Computed values

Formula & Symmetry & Functional & Result \\
\hline
SrAu5 & P6/mmm & DFT-PBEsol & λ⟨ω²⟩ 24 meV²; logarithmic average phonon frequency ω_log 6.9 meV \\
hexagonal PtLi₂P & #187 & DFT (r2SCAN) & heat of formation -0.8 eV/atom \\